DFT results

nisbite (NiSb₂), (010)-oriented surface, 15.9 Å thick film | LDA | surface energy: 1.06 J/m2
hexagonal Na₃Sb (space group #194), (0001)-oriented surface, 9.5 Å thick film | LDA (remark: doubtful: it includes the strain energy of another functional's geometry) | surface energy: 0.32 J/m2
full-Heusler TiFe₂Sn, (110)-oriented surface, 10.5 Å thick film | GGA-PBE (remark: doubtful) | surface energy: 1.98 J/m2
Li₄CdP₂ (space group #166), (11-20)-oriented surface, 8.7 Å thick film | BLYP | surface energy: 0.44 J/m2
GaAl₃As₄ (space group #160), (11-20)-oriented surface, 4.0 Å thick film | PBE+D3 (remark: doubtful: it includes the strain energy of another functional's geometry) | surface energy: 0.76 J/m2
Co₂GeSi (space group #4), (100)-oriented surface, 9.1 Å thick film | LDA (remark: doubtful: it includes the strain energy of another functional's geometry) | surface energy: 1.92 J/m2
alpha-alane (AlH₃), (11-20)-oriented surface, 8.8 Å thick film | r²SCAN (remark: doubtful: it includes the strain energy of another functional's geometry) | surface energy: 0.71 J/m2
LiZnPS₄ (space group #82), (100)-oriented surface, 8.6 Å thick film | GGA-PBE (remark: doubtful: it includes the strain energy of another functional's geometry) | surface energy: 0.32 J/m2
D022 TaAl3 (space group I4/mmm), (100) surface, 7.7 Å film | PET-MAD-S 1.6 (machine-learned potential) | surface energy: 2.20 J/m2
Cu2Sb (space group P4/nmm), (001) surface, 18.4 Å film | MACE-MPA-0 (machine-learned potential) | surface energy: 0.35 J/m2
rock-salt SnSb (space group #225), (001)-oriented surface, 15.2 Å thick film | PW91 (remark: doubtful: it includes the strain energy of another functional's geometry) | surface energy: 0.27 J/m2
Si₂CGe (space group #115), (100)-oriented surface, 5.2 Å thick film | r²SCAN (remark: doubtful: it includes the strain energy of another functional's geometry) | surface energy: 1.31 J/m2
Mg₂SnZn₃S₃Se₃ (space group #157), (10-10)-oriented surface, 18.1 Å thick film | GGA-PBE | surface energy: 0.19 J/m2
W (space group Im-3m), (111) surface, 4.6 Å film | GGA-PBEsol | surface energy: 3.86 J/m2; vs measured: W (Im-3m): mean surface energy 2.9 J/m² (crystal-vapor)
KH (space group Fm-3m), (001) surface, 5.6 Å film | r²SCAN+D3(BJ) (remark: doubtful: it includes the strain energy of another functional's geometry) | surface energy: 0.22 J/m2
PdNi (space group #59), (001)-oriented surface, 5.4 Å thick film | GGA-PBE | surface energy: 1.58 J/m2
LaPd2Ge2 (space group I4/mmm), (100) surface, 4.3 Å film | r²SCAN | surface energy: 1.22 J/m2
Au₃Ag (space group #12), (010)-oriented surface, 4.3 Å thick film | PW91 (remark: doubtful: it includes the strain energy of another functional's geometry) | surface energy: 1.21 J/m2
InGaNAs (space group #160), (11-20)-oriented surface, 3.7 Å thick film | PET-OMat-S (machine-learned potential) (remark: doubtful: the cell's symmetry or starting geometry may have kept it from a lower structure) | surface energy: -0.01 J/m2
GaAlB₂N₄ (space group #8), (010)-oriented surface, 7.1 Å thick film | SCAN (remark: doubtful: it includes the strain energy of another functional's geometry) | surface energy: 1.33 J/m2
PtNiSi2 (space group Pmn21), (100) surface, 7.0 Å film | GGA-PBEsol | surface energy: 1.88 J/m2
HfTaO₄ (space group #166), (11-20)-oriented surface, 3.5 Å thick film | GGA-PBE | surface energy: 0.70 J/m2
Cu2GaAlO4 (space group P-3m1), (10-10) surface, 5.0 Å film | LDA | surface energy: 1.04 J/m2
TaNbC₂ (space group #187), (11-20)-oriented surface, 9.2 Å thick film | GGA-PBEsol (remark: doubtful: it includes the strain energy of another functional's geometry) | surface energy: 2.68 J/m2